When Bi2EuNa3S6 (C2/m) is calculated with HSE, the maximum atom-resolved spin moment is 6.127 μB and the formation energy referenced to the R-3m phases of NaEuS2 and NaBiS2 is -1.873 meV atom⁻¹.
We ran r2SCAN+rVV10 on NiCdC2O6 (R-3) ((0001) biaxial strain, ε = -1%) and found that its maximum atom-resolved spin moment is 1.707 μB, its ΔE vs. the undeformed cell is 1.555 meV atom⁻¹ and its average in-plane normal stress (+ tensile, − compressive) is -2.495 GPa.